Simulation summary

Within GGA-PBEsol, YZn₂ (P6/mmm) is found to have a ΘD (elastic) of 325.4 K. Pd₂PtTi (P4/mmm) was studied in GGA-PBEsol, where its ΘD (elastic) equals 402.1 K. CaCdF₆Hg (Imm2) was studied in GGA-PBEsol, where its ΘD (elastic) equals 299.5 K. SrN3Br (P21/m) was studied in GGA-PBEsol, where its ΘD (elastic) equals 305.4 K. Rb2VF4 (I4/mmm) was studied in LC-ωPBE, where its ΘD (elastic) equals 296.3 K. ZrTiAs2 (R-3m) was studied in GGA-PBEsol, where its ΘD (elastic) equals 401.1 K. Within GGA-PBEsol, Zn2SeTe (P3m1) is found to have a ΘD (elastic) of 241.7 K. SSbSc₂ (R3m) was studied in GGA-PBEsol, where its ΘD (elastic) equals 359.9 K. HgSTeZn (I2₁2₁2₁) was studied in GGA-PBEsol, where its ΘD (elastic) equals 194.2 K. MgP₄ (P2₁/c) was studied in GGA-PBEsol, where its ΘD (elastic) equals 471.4 K. Within GGA-PBEsol, AlRh₂W (I4/mmm) is found to have a ΘD (elastic) of 363.6 K. Within GGA-PBEsol, ordered Ba₀.₅Ca₀.₅F₂ (Cmc2₁) is found to have a ΘD (elastic) of 279.3 K. Within PET-OMAD-S+D3(BJ) (machine-learned potential), InGaAlSb3 (C2221) is found to have a ΘD (elastic) of 226.4 K. Within SOGGA, BrClO₂Y₂ (P4mm) is found to have a ΘD (elastic) of 302.4 K. Cu₃Se₃TaTe (R3m) was studied in GGA-PBEsol, where its ΘD (elastic) equals 225.8 K. As₂In₄NP (P4̄2m) was studied in HSE12s, where its ΘD (elastic) equals 286.5 K.